Calculated properties

Pb3Ca2As3O12Br in P6_3/m by HSE06 → mh* (harmonic average over directions) 1.890 mₑ, frequency of the highest optical mode at Γ in the computed cell 902.9 cm-1
InBiTeS2 in Pm by rVV10 → mh* (harmonic average over directions) 0.450 mₑ, Hill shear modulus 13.74 GPa, Young's modulus (Voigt–Reuss–Hill average) 36.26 GPa, frequency of the highest optical mode at Γ in the computed cell 247.4 cm-1, mixing enthalpy with respect to R3m BiInS3 and R3m BiInTe3 46.82 meV per atom, νH 0.320
aurous iodide (AuI) in C2/m, 2D slab, layer count 1 by PBEsol+D3(BJ) → mh* (harmonic average over directions) 0.337 mₑ
SnSr2I6 in C2/m by rVV10 → mh* (harmonic average over directions) 0.934 mₑ, Hill shear modulus 6.43 GPa, Young's modulus (Voigt–Reuss–Hill average) 16.90 GPa, νH 0.314
AlAgMg2S4 in I-42m by LDA → mh* (harmonic average over directions) 1.665 mₑ
Bi3Ra2SbO12 in C2 by r2SCAN (remark: doubtful) → mh* (harmonic average over directions) 4.329 mₑ
TaBa2RbO5 in Immm by r2SCAN (remark: doubtful) → mh* (harmonic average over directions) 3.633 mₑ
ordered Sn0.5Si0.375Ge0.125 in P3m1 by r2SCAN → mh* (harmonic average over directions) 0.083 mₑ, mixing enthalpy with respect to P63/mmc SnGe and P63/mmc SnSi 2.930 meV per atom
K3NbO2S2 in Fmm2 by r2SCAN → mh* (harmonic average over directions) 1.864 mₑ, Hill shear modulus 8.78 GPa, Young's modulus (Voigt–Reuss–Hill average) 22.29 GPa, νH 0.270, longitudinal wave velocity of the polycrystalline aggregate 3.430 km/s, shear sound speed (polycrystalline) 1.926 km/s
Sc3NO3 in P2_1/m by PBEsol → mh* (harmonic average over directions) 1.153 mₑ, Hill shear modulus 103.1 GPa, Young's modulus (Voigt–Reuss–Hill average) 260.9 GPa, νH 0.266, longitudinal wave velocity of the polycrystalline aggregate 8.836 km/s
Bi2AgO3F in P2_1/m by PBEsol → mh* (harmonic average over directions) 0.981 mₑ, Hill shear modulus 22.42 GPa, Young's modulus (Voigt–Reuss–Hill average) 59.18 GPa, νH 0.320, longitudinal wave velocity of the polycrystalline aggregate 3.117 km/s
Ra2TeH2 in I4/mmm by TPSS (remark: doubtful) → mh* (harmonic average over directions) 1.601 mₑ
xenotime-type scandium orthoarsenate by rSCAN → mh* (harmonic average over directions) 2.557 mₑ
AsP5 in Cm, 2D slab, 2 monolayers by LDA → mh* (harmonic average over directions) 0.272 mₑ
ordered Mg0.6Cd0.2Hg0.2Se0.2Te0.8 in P1 by r2SCAN → mh* (harmonic average over directions) 0.408 mₑ, Hill shear modulus 14.46 GPa, Young's modulus (Voigt–Reuss–Hill average) 38.80 GPa, mixing enthalpy with respect to I-4 Cd4HgSeTe4 and I-4 Mg4HgSeTe4 0.540 meV per atom, νH 0.342, longitudinal wave velocity of the polycrystalline aggregate 3.487 km/s
Mg6S5Se in C222 by PBEsol (remark: doubtful) → mh* (harmonic average over directions) 0.652 mₑ
HfTeSe4 in P2/m by LAK (remark: doubtful) → mh* (harmonic average over directions) 0.278 mₑ
SnInCuTeSe3 in P1 by r2SCAN → mh* (harmonic average over directions) 0.204 mₑ, mixing enthalpy with respect to I-4 CuInSnTe4 and I-4 CuInSnSe4 7.549 meV per atom
Pb3SnMgSe5 in Cm by r2SCAN → mh* (harmonic average over directions) 0.186 mₑ, mixing enthalpy with respect to C2/m MgPb4Se5 and C2/m MgSn4Se5 -1.116 meV per atom
AgGa2AsSe2 in I-4m2 by r2SCAN+D4 → mh* (harmonic average over directions) 0.151 mₑ
Ga2In2Bi2Se9 in C2/m by r2SCAN+D3(BJ) → mh* (harmonic average over directions) 0.489 mₑ
Ag2Cs3I in C2/c by HSE06 (remark: doubtful) → mh* (harmonic average over directions) 0.916 mₑ
CuMoO4 in Cmcm by PBEsol+U (remark: doubtful) → mh* (harmonic average over directions) 1.377 mₑ
CsLiCu2Br4 in I222 by EV93 → mh* (harmonic average over directions) 2.119 mₑ